First-principles data

Hg3PbSe4 (space group P-43m) was studied in PBEsol, where its polycrystalline longitudinal elastic wave velocity vl equals 2.682 km/s, its transverse wave speed cT in a polycrystalline solid equals 0.896 km/s and its Debye characteristic temperature from elastic data equals 96.30 K.
Within HSE06, MgAg₂SnTe₄ (magnesium silver tin telluride) (space group I-4) is found to have a calculated Eg of 1.1 eV.
Within HSE06, Pt3In2Cu (space group P-3m1) is found to have a ΔEf of -0.3 eV/atom.
Within r2SCAN, the Y-Pd-Ag compound Y₂PdAg (space group Amm2) is found to have a theoretical density of 6.946 g/cm3, a mean nearest-neighbor separation of 2.952 Å, a unit cell dimension a of 4.686 Å, a unit-cell edge length b of 3.752 Å, a unit cell dimension c of 10.66 Å and a Pd-site bond length averaged over the 9 nearest neighbours of 3.010 Å.
In the lab, SiC (P63mc) shows a hole mobility of 120 cm²/(V s) (4H, in the basal plane, 298 K), a hole mobility of 120 cm²/(V s) (4H, along c, 298 K) and a hole mobility of 115 cm²/(V s) (4H). Within PBEsol on HSE06 bands + SOC, 4H-silicon carbide is found to have a hole mobility within the (001) plane at 300 K of 128.3 cm2/V·s, a hole mobility along the c axis at 300 K of 124.0 cm2/V·s, an average μh in the strain plane at 300 K of 128.3 cm2/V·s and a hole drift mobility perpendicular to the plane of strain (T = 300 K) of 124.0 cm2/V·s.
MgHfN2 (space group I-42d) was studied in MACE-MPA-0+D3(BJ) (machine-learned potential), where its ΔEf equals -1.4 eV/atom.
Within LDA, the Cu-Ti compound Cu₃Ti (space group Fm-3m) is found to have a ΔEf of -0.1 eV/atom.
Ru₂NiPdP₂ (ruthenium nickel palladium phosphide) (space group P-4m2) was studied in vdW-DF-C09, where its highest Gamma-point phonon wavenumber of the calculated cell equals 454.1 1/cm.
Within r²SCAN+SOC, HfAlB₄ (hafnium aluminum boride) (space group P6/mmm) ((2,2) superlattice) is found to have an electronic DOS in a window of about ±0.4 eV centered on the Fermi energy of 0.155 states/eV per atom.
In₂Ga₂As₃Sb (space group P3m1) ((0001) plane strained biaxially by -0.5%) was studied in PBEsol (remark: without LO-TO splitting), where its highest-frequency Γ mode without LO–TO splitting equals 245 1/cm.
Y₂SiMoO₈ (space group I-4) (with the lattice vectors of Y₂GeMoO₈) was studied in DD-RSH-CAM, where its calculated Eg equals 5.1 eV.
thallium hexachloroplatinate (space group Fm-3m) was studied in PBEsol, where its Poisson's ratio (Voigt–Reuss–Hill average) equals 0.297, its polycrystalline longitudinal elastic wave velocity vl equals 2.339 km/s, its transverse wave speed cT in a polycrystalline solid equals 1.257 km/s and its Debye characteristic temperature from elastic data equals 142.5 K.
HfSeH₂ (space group R-3m) ((0001) plane strained biaxially by -1%) was studied in optB88-vdW, where its mean atomic volume equals 13 Å3/atom.
Mg₂PH (space group R-3m) was studied in SCAN, where its conduction-band effective mass equals 0.42 m_e.
TlSnF₃ (thallium tin fluoride) (space group R-3) was studied in rVV10, where its lowest zone-center optical phonon frequency (negative if imaginary) equals 49.46 1/cm.
Within r²SCAN+D3(BJ), TiPt₂Se₅Te (space group Cm) (P = 3 GPa) is found to have a unit cell dimension a of 6.186 Å, a unit-cell edge length b of 10.87 Å, a unit cell dimension c of 6.105 Å, a theoretical density of 8.193 g/cm3, a mean nearest-neighbor separation of 2.496 Å and a smallest first-neighbour distance of tellurium of 2.617 Å.
Sr2HfSe4 (space group I4/mmm) was studied in MVS (remark: doubtful), where its conduction-band effective mass equals 0.25 m_e.
the Ta-Mo compound Ta₄Mo (space group C2/m) was studied in r2SCAN, where its unit cell dimension a equals 13.42 Å, its unit-cell edge length b equals 4.597 Å, its unit cell dimension c equals 2.865 Å, its theoretical density equals 15.56 g/cm3, its mean nearest-neighbor separation equals 2.789 Å and its lattice angle β of the conventional cell equals 98.09 deg.
LiCdPSe₄ (space group I-4) was studied in BEEF-vdW, where its ΔEf equals -0.5 eV/atom.
Within PBEsol, InMnP (indium manganese phosphide) (space group P4/nmm) is found to have an electronic DOS in a window of about ±0.2 eV centered on the Fermi energy of 0.875 states/eV per atom.
Within HSE06, CaRuNiO₆ (calcium ruthenium nickel oxide) (space group P312) (with the lattice vectors of BaRuNiO₆) is found to have a spin polarization P close to the Fermi level of 100 % and a largest atomic spin magnetic moment of 1.307 Bohr magnetons.
the Ti-Ir-Ga compound Ti₃Ir₂Ga₃ (space group P-62m) was studied in PBEsol, where its electron-phonon resistivity at 300 K equals 79 μΩ·cm.
Within PBEsol, CuPS₃ (space group P4₂/mnm) (remark: doubtful) is found to have a mean electronic dielectric constant ε∞ of 7.560 and a polarization-averaged long-wavelength refractive index of 2.749.
Within LDA, ZrNbVN3 (space group P6322) is found to have a mean atomic volume of 10 Å3/atom.
Within PET-OMAD-S (machine-learned potential), Mg₃HgTe₄ (magnesium mercury telluride) (space group P-43m) is found to have a lowest zone-center optical phonon frequency (negative if imaginary) of 18.54 1/cm.
Within SevenNet-0 (machine-learned potential), RbPtO₆Cl (space group P312) is found to have a compression modulus of 62 GPa.
MgHg₄STe₄ (space group I-4m2) was studied in HISS+SOC, where its calculated lowest direct bandgap equals 0.603 eV.
Within r²SCAN+D3(BJ), AlZn₃GaSe₆ (aluminum zinc gallium selenide) (space group R3m) (with the lattice vectors of ScZn₃GaSe₆) is found to have a lowest zone-center optical phonon frequency (negative if imaginary) of 26.90 1/cm.
BaBiO2Br (space group I4mm) (on the lattice of BaBiO2I) was studied in evGW0@r²SCAN, where its calculated lowest direct bandgap equals 3.535 eV.
Within r²SCAN+D3(BJ), Cd₄S₃Se (space group Cm) (remark: doubtful: it includes the strain energy of another functional's geometry) is found to have a ΔEf of -0.8 eV/atom.
RbPt2Se3 (space group R-3m) was studied in PBEsol (remark: without LO-TO splitting), where its highest-frequency Γ mode without LO–TO splitting equals 230 1/cm.
Within DSH, GaAl2BP4 (space group Pm) is found to have a calculated Eg of 1.7 eV.